- In2SiGeO7 (P21): AM05 (remark: doubtful: it includes the strain energy of another functional's geometry) ΔE$_{mix}$ vs. P21/c In$_2$Si$_2$O$_7$ and P21/c In$_2$Ge$_2$O$_7$ 6.623 meV per atom